Calculations on a neutral C-on-Ni antisite in NiCN2 (nickel cyanamide) (Cmcm, No. 63) (32-atom cell) with PBEsol yield a mean outward NN displacement Δr around the defect of -0.026 Å and a max. displacement of host atoms of 0.799 Å.

Calculations on a neutral In vacancy in CaIn2Ga2 (I4/mmm, No. 139) (25-atom cell) with r²SCAN yield a mean outward NN displacement Δr around the defect of -0.145 Å and a max. displacement of host atoms of 0.183 Å.

Calculations on a neutral Mo vacancy (site 4 of 4) in Mo4S7Te (P3m1) (36-atom cell) with r²SCAN+D3(BJ) yield a mean outward NN displacement Δr around the defect of -0.008 Å and a max. displacement of host atoms of 0.211 Å.

With r²SCAN, we obtain for a neutral O vacancy (site 1 of 3) in CaCoS2O8 (C2/m, No. 12) (36-atom cell) a mean outward NN displacement Δr around the defect of -0.176 Å and a max. displacement of host atoms of 0.189 Å.

With r²SCAN, we obtain for a neutral In-on-Au antisite in ScAuIn5 (P4/mmm, No. 123) (28-atom cell) a mean outward NN displacement Δr around the defect of 0.084 Å and a max. displacement of host atoms of 0.100 Å.

Calculations on a neutral Mg vacancy in CaMgP (I4/mmm, No. 139) (30-atom cell) with r²SCAN yield a mean outward NN displacement Δr around the defect of -0.121 Å and a max. displacement of host atoms of 0.344 Å.

With r²SCAN, we obtain for a neutral C vacancy in V4C2Si (Cmcm, No. 63) (42-atom cell) a mean outward NN displacement Δr around the defect of -0.008 Å and a max. displacement of host atoms of 0.332 Å.

With r²SCAN, we obtain for a neutral Ir-on-Pd antisite (next to 12 Pd) in IrPd7 (Fm-3m) (32-atom cell) a mean outward NN displacement Δr around the defect of -0.021 Å and a max. displacement of host atoms of 0.021 Å.

Calculations on a neutral O vacancy (3-fold site) in Ni4ZnO8 (R-3m, No. 166) (26-atom cell) with r²SCAN (remark: not the ground state) yield a mean outward NN displacement Δr around the defect of 0.052 Å and a max. displacement of host atoms of 0.232 Å.

Calculations on a neutral Zr-on-Al antisite in ScZrTiAl (P4/nmm, No. 129) (32-atom cell) with r²SCAN yield a mean outward NN displacement Δr around the defect of 0.053 Å and a max. displacement of host atoms of 0.099 Å.

With r²SCAN, we obtain for a neutral Rh vacancy in Rh4Pt (I4/m, No. 87) (30-atom cell) a mean outward NN displacement Δr around the defect of -0.036 Å and a max. displacement of host atoms of 0.076 Å.

Calculations on a neutral O vacancy (site 4 of 4) in K2TiNbO6 (P4mm, No. 99) (30-atom cell) with r²SCAN yield a mean outward NN displacement Δr around the defect of 0.157 Å and a max. displacement of host atoms of 0.319 Å.

Calculations on a neutral Zn vacancy in Pd8Zn2P (P4/mmm, No. 123) (44-atom cell) with r²SCAN yield a mean outward NN displacement Δr around the defect of -0.003 Å and a max. displacement of host atoms of 0.018 Å.

With r²SCAN+rVV10, we obtain for a neutral Os vacancy in OsClBr3 (Cc, No. 9) (30-atom cell) a mean outward NN displacement Δr around the defect of -0.046 Å and a max. displacement of host atoms of 0.814 Å.

Calculations on a neutral Y vacancy in YRh2GaSi (P4/nmm, No. 129) (30-atom cell) with r²SCAN yield a mean outward NN displacement Δr around the defect of -0.019 Å and a max. displacement of host atoms of 0.153 Å.

Calculations on a neutral Ga vacancy in ordered In0.6Ga0.4N (Imm2, No. 44) (30-atom cell) with HSE06 yield a mean outward NN displacement Δr around the defect of 0.317 Å and a max. displacement of host atoms of 0.411 Å.

Calculations on a neutral Ga vacancy in BaGa (P63/mmc) (24-atom cell) with r²SCAN yield a mean outward NN displacement Δr around the defect of 0.072 Å and a max. displacement of host atoms of 1.157 Å.

Calculations on a neutral Zr vacancy (6-fold site) in Hf2Zr3N4 (P-3m1) (36-atom cell) with r²SCAN yield a mean outward NN displacement Δr around the defect of 0.072 Å and a max. displacement of host atoms of 0.081 Å.

Calculations on a neutral La vacancy (site 2 of 2) in La8Si5As (I-4, No. 82) (28-atom cell) with r²SCAN yield a mean outward NN displacement Δr around the defect of 0.006 Å and a max. displacement of host atoms of 0.435 Å.

With r²SCAN, we obtain for a neutral N vacancy in Zr4BN3 (Pm-3m, No. 221) (32-atom cell) a mean outward NN displacement Δr around the defect of 0.088 Å and a max. displacement of host atoms of 0.094 Å.

Calculations on a neutral Pt vacancy (next to 4 Si, 1 Ti and 3 Zr) in ordered Zr0.5Ti0.5PtSi (R3m, No. 160) (24-atom cell) with r²SCAN yield a mean outward NN displacement Δr around the defect of -0.123 Å and a max. displacement of host atoms of 0.314 Å.

Calculations on a neutral O vacancy (site 1 of 3) in ordered Mg0.625Zn0.375O (F222, No. 22) (32-atom cell) with r²SCAN yield a mean outward NN displacement Δr around the defect of -0.035 Å and a max. displacement of host atoms of 0.300 Å.

With r²SCAN, we obtain for a neutral Cu vacancy in quadruple perovskite CaCu3Mn4O12 (40-atom cell) (remark: doubtful) a mean outward NN displacement Δr around the defect of 0.062 Å and a max. displacement of host atoms of 0.073 Å.

With r²SCAN, we obtain for a neutral Nb vacancy (site 4 of 5) in ordered Ta0.125Nb0.875P (Amm2, No. 38) (32-atom cell) a mean outward NN displacement Δr around the defect of -0.013 Å and a max. displacement of host atoms of 0.064 Å.